Simulation summary

* potassium manganese mercury chloride (K2MnHgCl6) (space group P-1), (110) surface, film thickness 14.4 Å: HISS (remark: not the ground state) ionisation energy 8.24 eV
* Co6HfZrTiSi6 (space group Fmm2): HSE06 calculated band-gap energy 0.00 eV